DFT results

According to r2SCAN molecular dynamics, the recoil ejection of Al from the surface of clean (111)-oriented aluminum surface (kick 25° from the outward normal at a random open azimuth to the Al atom, which has 9 Al-Al bonds to the surface and is outermost, 0.83 nm² cell at 0 K, one trajectory after a recoil of 5.38 eV) has a max. Al restoring force of 1.18 eV/Å, an outward normal displacement of Al at peak force of 2.96 Å, a zenith angle of the direction of travel as the ejected Al clears the surface of 51 °, a lateral kinetic energy of the Al atom as it clears the surface of 0.63 eV, an instantaneous kinetic energy of the substrate atoms as the Al breaks clear of 0.12 eV and a max atomic displacement (slab atoms, at the time of Al escape) of 0.51 Å.